{"formula": "bare Ru(0001)", "case": "reaction [C6H15O3Si]* + HfCp2Me2 → Me* + [C6H15O3Si]Hf(C5H5)2Me* (HfCp2Me2 = bis(cyclopentadienyl)dimethylhafnium) at a full inhibitor layer of trimethoxy(propyl)silane (bound by Si(nPr)(OMe)3 → SiC6H15O3* + ½ H2; 1.9 per nm²), 1.57 nm² cell", "xc": "r2SCAN+rVV10", "remark": "an unconfirmed saddle", "reacting Hf···O separation at the transition state [Å]": 2.46, "reacting Hf···C separation at the transition state [Å]": 2.62, "reacting C···Ru separation at the transition state [Å]": 2.29}
{"formula": "W(110), with half a layer of O in threefold hollows (2×1)", "case": "reaction Ru(EtCp)2 → C14H17Ru* + H* (by C-H scission, on the surface's metal atoms; Ru(EtCp)2 = bis(ethylcyclopentadienyl)ruthenium) at a full inhibitor layer of (dimethylamino)trimethylsilane (bound by SiMe3(NMe2) → SiC3H9* + C2H6N*; 1.2 per nm²), 1.70 nm² cell", "xc": "optB88-vdW//r2SCAN+rVV10", "remark": "not checked against measurements", "transition-state level, with the zero of energy at the separated reactants [eV]": 0.34, "transition-state energy relative to the adsorbed state [eV]": 1.65, "ETS(inhibited) − ETS(uninhibited), each at its best site [eV]": 0.75, "ΔE, separated reactants → adsorbed products [eV]": -0.36}
{"formula": "amorphous MoO3 with 4.1 OH per nm² (a model of molybdenum's native oxide), carrying the product of Ru(chd)(CO)3 → Ru(chd)(CO)2* + CO", "case": "reaction Ru(chd)(CO)2* + H2 → RuH(chd)(CO)2* + H* (with that H on an atom that held the fragment), 1.46 nm² cell", "xc": "r2SCAN+rVV10", "remark": "one patch of a glass that a learned potential made; the precursor's own reaction is doubtful", "Bader charge on the reacting O atom in the transition state [e]": -1.00, "Bader charge on the reacting Ru atom in the transition state [e]": 1.03}
{"formula": "native-oxide model for ruthenium consisting of a disordered RuO2 layer on Ru(0001) with 3.8 OH per square nanometre", "case": "tricarbonyl(trimethylenemethane)ruthenium adsorbed on a full inhibitor layer of 3-hexyne (bound by hexyne → C6H10*; 0.6 per nm²), lateral cell area 1.57 nm², under 10 Pa of gas", "xc": "transition-state theory on optB88-vdW//r2SCAN+rVV10", "remark": "not checked against measurements; its electronic state is in doubt; one patch of a glass that a learned potential made; with estimated vibrations", "log10 θeq of the intact molecule at 250 °C, neglecting reactions": -4.2}
{"formula": "hydroxylated monoclinic HfO2(-111), with 2.3 terminal OH and 2.3 bridging OH per nm²", "case": "reaction O-H* + Ru(EtCp)2 → O-Ru(EtCp)* + EtCpH (Ru(EtCp)2 = bis(ethylcyclopentadienyl)ruthenium) at a full inhibitor layer of (dimethylamino)trimethylsilane (bound by SiMe3(NMe2) + H* → SiC3H9* + C2H7N; 3.1 per nm²), 1.31 nm² cell", "xc": "rev-vdW-DF2//r2SCAN+rVV10", "remark": "not checked against measurements; from a constrained structure, not a true saddle", "transition-state level, with the zero of energy at the separated reactants [eV]": 5.77, "ETS(inhibited) − ETS(uninhibited), each at its best site [eV]": 4.66}
{"formula": "H-passivated Ge(100)-2×1 with each dimer atom bonded to one H", "case": "SiCl4 adsorbed, supercell area of 1.28 nm²", "xc": "transition-state theory on HSE06-D3(BJ)//r2SCAN+rVV10", "remark": "not checked against measurements", "log10 of the molecular desorption rate constant in s⁻¹ at 150 °C": 11.0, "log10 of the molecular desorption rate constant in s⁻¹ at 250 °C": 11.9, "log10 of the molecular desorption rate constant in s⁻¹ at 350 °C": 12.5, "log10 of the molecular desorption rate constant in s⁻¹ at 450 °C": 12.9}
{"formula": "hydroxyl-covered wurtzite ZnO(0001) (bridging OH coverage 5.6 nm⁻²)", "case": "reaction Ru(dmbd)(CO)3 → RuC9H10O3* (in which the surface's O-H bond parts; Ru(dmbd)(CO)3 = tricarbonyl(2,3-dimethylbutadiene)ruthenium), supercell area of 1.08 nm²", "xc": "HSE06-D3(BJ)//r2SCAN+rVV10", "remark": "not checked against measurements; the polar slab has an unscreened field", "reaction energy to the adsorbed products relative to the separated reactants (annealed surface) [eV]": -1.47}
{"formula": "OCH3-functionalized α-cristobalite SiO2(101) (4.9 groups nm⁻²)", "case": "reaction OMe* + RuO4 → RuO4(OMe)* (bound by one of its O in the place of that OMe), lateral cell area 1.63 nm², under 10 Pa of gas", "xc": "transition-state theory on HSE06-D3(BJ)//r2SCAN+rVV10", "remark": "r2SCAN+rVV10 missed its lab check on sticking probabilities; with estimated vibrations", "log10 k_fwd (k_fwd in s⁻¹, adsorbed reactant) at 250 °C": -2.3}